With r2SCAN, we obtain for Ag<sub>3</sub>CdAl<sub>2</sub> [P3m1] an enthalpy of formation of 0.0 eV/atom.